Calculated properties

Crystal	Space group	System	Theory	Result
Cs₂LiVS₄	Fddd	-	DFT (PBEsol)	orientationally averaged effective hole mass (harmonic average) 2.058 m₀
GeZrO₄	P-4m2	lattice fixed to that of HfZrO₄	GW (G₀W₀@LDA)	calculated Eg^dir 0.734 eV
ordered NiGe₀.₅Si₀.₅	P2₁/m	biaxial ε∥ = -2.4%, (001) plane	DFT (PBEsol)	longest center-to-vertex distance in the Si coordination polyhedron 2.363 Å; lattice strain perpendicular to the (001) planes 2.704 %
Mg₂TiGeO₆	R3	uniaxial strain ∥ [0001]: -1%	DFT-LDA	ΔE vs. the undeformed cell 0.843 meV per atom; σ_uniaxial (tensile > 0) -2.486 GPa